* Mg2AsN3 (Cmc21): r2SCAN V/N 12.0 Å^3/atom
* L10 PdAg (P4/mmm): r2SCAN V/N 16.0 Å^3/atom
* Fr2Sr2Ta3O10 (I4/mmm): r²SCAN+rVV10 V/N 15.5 Å^3/atom
* PdGeSe (P213): r2SCAN V/N 18.7 Å^3/atom
* SbSe2 (C2/m): r²SCAN+rVV10 V/N 27.5 Å^3/atom
* La9Pt26B10 (I4/mmm): r2SCAN V/N 16.7 Å^3/atom
* PbLaBi4OSe8 (Cm): r²SCAN+rVV10 V/N 27.7 Å^3/atom
* Ti3Ge (I-4): r2SCAN V/N 16.7 Å^3/atom